DFT results

We ran DFT-r2SCAN on Ta2Y2PbO9 [I4/mmm, no. 139] (pressurized to 4 GPa) and found that its mean electron mass is 0.46 m_e.
When WNbSe4 [P-6m2, no. 187] is calculated with rev-vdW-DF2, the volume is 21.7 Å³/atom.